DFT results

We ran r2SCAN on Pb4S3Se(100) (Pmmn) (4.2 Å thick) and found that its E_vac − E_VBM is 4.93 eV.

We ran TASK on the (110) surface of CaNbO4 (P-1) (7.5 Å film) and found that its E_vac − E_VBM is 5.93 eV.

We ran r2SCAN+D4 on CsLiCdO2(010) (P-1) (5.6 Å thick) and found that its E_vac − E_VBM is 3.75 eV.

When Cs3NaTe4(010) (Immm) (6.5 Å thick) is calculated with r2SCAN, the E_vac − E_VBM is 3.04 eV.

When Sr2MgSb2(100) (Cmc2_1) (9.5 Å thick) is calculated with HSE06, the E_vac − E_VBM is 3.94 eV.

We ran rVV10 on a sheet of DySI (Pmmn) (1 layer) (remark: not the ground state) and found that its E_vac − E_VBM is 6.38 eV.

We ran HSE06 on the (100) surface of RbCl3 (P-1) (22.0 Å film) and found that its E_vac − E_VBM is 7.67 eV.

We ran rMS-RPBEl on HfTi2SiO8(010) (Cmm2) (9.7 Å thick) and found that its E_vac − E_VBM is 6.80 eV.

We ran HSE06+D3 on a two-dimensional crystal of HgBr2 (P-3m1) (number of layers: 3) and found that its E_vac − E_VBM is 7.73 eV.

When a two-dimensional crystal of SbSeCl is calculated with LDA, the E_vac − E_VBM is 6.18 eV.

When a two-dimensional crystal of ZnPS3 is calculated with mBEEF, the E_vac − E_VBM is 7.02 eV.

We ran HSE06 on a two-dimensional crystal of GeO (Pmn2_1) (1L) and found that its E_vac − E_VBM is 6.45 eV.

We ran PBEsol on FrRbCu2Te2(010) (Cm) (4.3 Å thick) and found that its E_vac − E_VBM is 4.19 eV.

We ran HISS on Ba2ZnAsSb(010) (P2_1/m) (11.5 Å thick) and found that its E_vac − E_VBM is 4.01 eV.

When RbKCdO2(110) (I4mm) (8.5 Å thick) is calculated with PBEsol, the E_vac − E_VBM is 4.03 eV.

We ran LDA on a neutral Va_Sn center (next to 5 S and 1 Se) in a sheet of Sn2PtS5Se (27-atom supercell) and found that its E_vac − E_VBM is 6.38 eV.